K3MoO5 [I4/m]; r²SCAN+rVV10; average volume per atom 18.9 Å3/atom
Ca3Se5Si [P21]; DFT-r2SCAN; calculated density 3.55 g/cm3; decomposition energy (negative if stable) 54 meV atom⁻¹; cohesive energy per atom 4.29 eV per atom
NScZr [R-3m]; DFT-r2SCAN; calculated density 5.32 g/cm3; decomposition energy (negative if stable) 38 meV atom⁻¹; cohesive energy per atom 6.26 eV per atom; density of states at the Fermi level 0.28 per eV per atom
Ag3Ge3Sc2 [Pm]; DFT-r2SCAN; average volume per atom 18.8 Å3/atom